Calculated properties

| compound | space group | case | functional | remark | result |
|---|---|---|---|---|---|
| Bi3ScS6 | R-3 | - | r2SCAN+rVV10 | - | mean on site force constant (Bi) 96 N/m; mean on site force constant (Sc) 126 N/m; mean on site force constant (S) 90 N/m |
| CsSb | P2₁2₁2₁, #19 | - | r2SCAN and r2SCAN+rVV10 | - | static dielectric constant 9.9 |
| Li4NH | I41/a | at 300 K | DFT-r2SCAN | - | lattice thermal conductivity (a) 7.9 W/(m K); lattice thermal conductivity (b) 7.9 W/(m K); lattice thermal conductivity (c) 7.7 W/(m K) |
| HgCd₄O₅ | C2/m, #12 | - | DFT-r2SCAN | - | mean on site force constant (Hg) 111 N/m; mean on site force constant (Cd) 126 N/m; mean on site force constant (O) 93 N/m |
| LiAlB₁₄ | Imma, #74 | - | HSE06 + SOC | - | undoped conductivity over relaxation time (a, 900 K) 6.2e-05 ×10¹⁸ per Ω m s; undoped conductivity over relaxation time (b, 900 K) 6e-05 ×10¹⁸ per Ω m s; undoped conductivity over relaxation time (c, 900 K) 3.1e-05 ×10¹⁸ per Ω m s |
| Pd₅Cu₄ | I4/mmm, #139 | - | DFT-r2SCAN | - | resistivity rise at 300 K 0.36 % per K; resistivity at 77 K 0.88 μΩ cm; resistivity of 8nm wire along best of three axes at 300 K 13 μΩ cm; current weighted mean free path at 300 K 22 nm; Drude lifetime at 300 K 29 fs; electronic thermal conductivity by Wiedemann Franz at 300 K 140 W/(m K) |
| La₃SbO₇ | Cmcm, #63 | - | DFT-r2SCAN | - | rms displacement at 298 K (O, a) 0.101 Å; rms displacement at 298 K (O, b) 0.112 Å; rms displacement at 298 K (O, c) 0.081 Å |
| AgCuCdSiSe₄ | I-4, #82 | hole carriers | HSE06 + SOC | - | highest power factor over relaxation time (300 K) 19 ×10¹⁰ W/(m K² s); highest power factor over relaxation time (600 K) 50 ×10¹⁰ W/(m K² s); highest power factor over relaxation time (900 K) 73 ×10¹⁰ W/(m K² s) |
| Ca₂(O₂)F₂ | C2/m, #12 | - | DFT-r2SCAN | - | rms displacement along one axis at 0 K (Ca) 0.046 Å; rms displacement along one axis at 0 K (O) 0.060 Å; rms displacement along one axis at 0 K (F) 0.061 Å |
| SrAlRuO₆ | P312, #149 | at 300 K | DFT-r2SCAN | - | frequency below which heat is carried (50%) 57 cm-1; frequency below which heat is carried (90%) 182 cm-1 |
| BaSrFeO4 | Cmcm | - | r2SCAN+U | - | net magnetic moment 0.57 μB/atom |
| Co3FeS4 | P-43m | - | r2SCAN+U and HSE06 | - | static dielectric constant 9.8 |
| AuRhO₂ | P6₃/mmc, #194 | at 600 K | DFT-r2SCAN | - | lattice thermal conductivity within one 100 nm grain (a) 21 W/(m K); lattice thermal conductivity within one 100 nm grain (b) 21 W/(m K); lattice thermal conductivity within one 100 nm grain (c) 12 W/(m K) |
| Bi-2234 (Sr₂Ca₃Bi₂Cu₄O₁₂) | - | - | r2SCAN+rVV10 | has imaginary modes; without LO-TO splitting | highest zone-center phonon frequency 680 cm-1 |
| Sc₃GaC | Pm-3m, #221 | hole carriers | r2SCAN + SOC | The undoped crystal's own electrons and holes change the coefficient by 10 μV/K or more up to 10²⁰ per cm³ at 300 K, up to 10²⁰ at 600 K and up to 10²¹ at 900 K, and the second set's often at heavier doping and lower temperature too. Those values, of which some even have their sign reversed, hang on the overlap, and on giving electrons and holes the same relaxation time. r2SCAN can close a real gap. HSE06 gives these bands no gap | highest power factor over relaxation time (300 K) 8.5 ×10¹⁰ W/(m K² s); highest power factor over relaxation time (600 K) 25 ×10¹⁰ W/(m K² s); highest power factor over relaxation time (900 K) 32 ×10¹⁰ W/(m K² s) |
| CdZnSe₂ | Cm, #8 | - | HSE06 + SOC | - | undoped Seebeck coefficient (best conducting, 900 K) -643 μV/K; undoped Seebeck coefficient (second, 900 K) -735 μV/K; undoped Seebeck coefficient (third, 900 K) -744 μV/K |
| SrAg2Te2 | P-3m1 | - | r2SCAN+rVV10 | has imaginary modes | most imaginary phonon frequency -15 cm-1; highest phonon frequency 165 cm-1; highest longitudinal phonon frequency at gamma 162 cm-1 |
| Zn₂Fe₃CrO₈ | R-3m, #166 | - | r2SCAN+U and HSE06 | - | static dielectric constant 13.4 |
| Ti₆NiBi₂ | P-62m, #189 | - | DFT-r2SCAN | - | sizes of spin moments (with spin-orbit coupling, Ni) 0.22 μB |
| Rb₂PbTh₂Te₆ | C2/m, #12 | - | r2SCAN+rVV10 | - | theoretical least direct gap 2.35 eV; theoretical band gap with spin-orbit coupling 2.07 eV |
| KOH·H₂O | P2₁/c, #14 | - | DFT-r2SCAN | - | electron Frohlich coupling 3.52; electron polaron binding 190 meV; electron polaron mass 1.1 m_e; hole Frohlich coupling 12.0; mean longitudinal polar phonon 51 meV |
| La₂MgNiO₆ | R-3, #148 | - | r2SCAN+U | - | highest mode slope 7.1 cm-1/GPa; highest mode Gruneisen parameter 1.69; least Gruneisen parameter of modes from 50 cm-1 -1.49; bulk modulus 168 GPa |
| Ba₂ZnO₃ | C2/c, #15 | - | DFT-r2SCAN | - | band edge's slope at 300 K (conduction edge at a fixed lattice) -0.40 meV/K; band edge's zero point shift (conduction edge at a fixed lattice) -148 meV; band edge's shift at 300 K (conduction edge at a fixed lattice) -218 meV |
| SrCaTe2 | R-3m | holes | r2SCAN + SOC | - | Seebeck coefficient at 600 K (doping 1e+18 per cm³) 549 μV/K; Seebeck coefficient at 600 K (doping 1e+19 per cm³) 352 μV/K; Seebeck coefficient at 600 K (doping 1e+20 per cm³) 169 μV/K; Seebeck coefficient at 600 K (doping 1e+21 per cm³) 53 μV/K |